Simulation summary

PBEsol on rescaled r2SCAN geometries predicts that an isolated [110] wire in vacuum, 0.6 nm in diameter, of W (wolfram) (space group Im-3m, cubic) (8 atoms per repeat, 300 K, current along the wire) (remark: not checked against measurements) has a conductance in the ballistic limit of 4.29 G₀, a ballistic conductance per unit cross-sectional area of 1.18 ×10¹⁵ S/m², a ratio of ballistic conductance per cross-sectional area to that of the bulk of 1.30, a fraction of bulk conductivity at the same constant scattering time of 0.407 and a relative contribution of the majority spin channel to the total ballistic conductance of 55 %. PBE0-D3(BJ) gives gaseous InBr3(thf) (thf: tetrahydrofuran) a smallest In-Br interatomic distance, central atom to ligand of 2.461 Å, a longest center-to-ligand In-Br distance of 2.479 Å, a R(In-O), central atom-ligand of 2.241 Å, an IAO charge on the central In of 0.81 e and a net atomic charge of the central indium atom by Bader partitioning of 1.53 e.